We ran r2SCAN meta-GGA on Zn6Se2TeS3 [P1] and found that its longitudinal sound speed in the polycrystalline material is 4.748 km/s, its polycrystalline shear wave velocity is 2.550 km/s and its θD^el is 302.6 K.

We ran DFT (PBEsol) on Al3Ta5ZrC3 [Cm] and found that its longitudinal sound speed in the polycrystalline material is 5.748 km/s, its polycrystalline shear wave velocity is 3.343 km/s and its θD^el is 452.8 K.

When Au4MnZr [C2/m] is calculated with HSE06 hybrid DFT, the longitudinal sound speed in the polycrystalline material is 3.711 km/s, the polycrystalline shear wave velocity is 1.817 km/s and the θD^el is 231.6 K.

We ran PET-MAD-S 1.6 (machine-learned potential) on ZnHgRb2F6 [Fm-3m] and found that its longitudinal sound speed in the polycrystalline material is 4.185 km/s, its polycrystalline shear wave velocity is 2.033 km/s and its θD^el is 269.8 K.

When Ru4LaCaP4 [Cmmm] is calculated with HSE06 hybrid DFT, the longitudinal sound speed in the polycrystalline material is 5.548 km/s, the polycrystalline shear wave velocity is 3.452 km/s and the θD^el is 445.4 K.

We ran SevenNet-l3i5 (machine-learned potential) on PtMoZr2 [Fm-3m] and found that its longitudinal sound speed in the polycrystalline material is 4.660 km/s, its polycrystalline shear wave velocity is 1.783 km/s and its θD^el is 227.6 K.

When CuSrBaLiO4 [Pmmm] is calculated with DFT (PBEsol), the longitudinal sound speed in the polycrystalline material is 5.378 km/s, the polycrystalline shear wave velocity is 2.895 km/s and the θD^el is 400.5 K.

We ran DFT (PBEsol) on RhPtZnGa [Pmmm] and found that its longitudinal sound speed in the polycrystalline material is 4.840 km/s, its polycrystalline shear wave velocity is 2.394 km/s and its θD^el is 334.2 K.

When half-Heusler PtHfGe [F-43m] is calculated with PET-OMAD-S (machine-learned potential), the longitudinal sound speed in the polycrystalline material is 4.248 km/s, the polycrystalline shear wave velocity is 2.121 km/s and the θD^el is 265.6 K.

We ran r2SCAN meta-GGA on BiIn4CaSb [Cm] (remark: doubtful: it relaxed to a cell whose proportions differ from the given one's by over 8%) and found that its longitudinal sound speed in the polycrystalline material is 2.647 km/s, its polycrystalline shear wave velocity is 1.196 km/s and its θD^el is 132.2 K.

When LiMoOsGa [F-43m] is calculated with PET-MAD-S 1.6 (machine-learned potential), the longitudinal sound speed in the polycrystalline material is 5.105 km/s, the polycrystalline shear wave velocity is 2.609 km/s and the θD^el is 362.4 K.

We ran PET-OMAD-S (machine-learned potential) on Cu2LiSi [Fm-3m] (at p = 10 GPa) and found that its longitudinal sound speed in the polycrystalline material is 6.137 km/s, its polycrystalline shear wave velocity is 3.194 km/s and its θD^el is 484.4 K.

We ran DFT (PBEsol) on LiNa7Te4 [P-43m] and found that its longitudinal sound speed in the polycrystalline material is 3.437 km/s, its polycrystalline shear wave velocity is 1.928 km/s and its θD^el is 204.0 K.

We ran DFT (PBEsol) on Zn4Cs4As3P [Imm2] and found that its longitudinal sound speed in the polycrystalline material is 3.622 km/s, its polycrystalline shear wave velocity is 2.158 km/s and its θD^el is 231.0 K.

When NiIrBa2O6 [Fm-3m] is calculated with MACE-MPA-0 (machine-learned potential), the longitudinal sound speed in the polycrystalline material is 5.164 km/s, the polycrystalline shear wave velocity is 2.815 km/s and the θD^el is 391.4 K.

We ran DFT (PBEsol) on V4Ta2N3 [C2/m] and found that its longitudinal sound speed in the polycrystalline material is 6.911 km/s, its polycrystalline shear wave velocity is 3.787 km/s and its θD^el is 561.8 K.